Simulation summary

Within DD-RSH-CAM with spin-orbit coupling, Cs<sub>2</sub>CaGeCl<sub>6</sub> (No. 225) is found to have a calculated DD-RSH-CAM minimum direct gap minus fundamental gap of 0.00 eV.
Within DD-RSH-CAM with spin-orbit coupling, LiSbTe2 (R-3m) is found to have a calculated DD-RSH-CAM minimum direct gap minus fundamental gap of 0.01 eV.
Li<sub>2</sub>MgO<sub>2</sub> (No. 164) was studied in DD-RSH-CAM, where its calculated DD-RSH-CAM minimum direct gap minus fundamental gap equals 0.00 eV.
Within DD-RSH-CAM with spin-orbit coupling, Ba<sub>2</sub>ZnF<sub>6</sub> (No. 225) is found to have a calculated DD-RSH-CAM minimum direct gap minus fundamental gap of 0.00 eV.